Computed values

| crystal | method | d_min(Ti–Si), adsorbate Ti to surface Si [Å] | shortest adsorbate-surface Ti-Ti bond length [Å] | d_min(Cl–Ti), adsorbate Cl to surface Ti [Å] | adsorbate Ti–Cl bond length [Å] |
|---|---|---|---|---|---|
| TiCl2 adsorbed on the TiSi2 (131) facet terminated by silicon and titanium (C54 structure, a axis shortest, c axis longest) | rev-vdW-DF2 | 2.52 | 2.95 | 2.44 | 2.36 |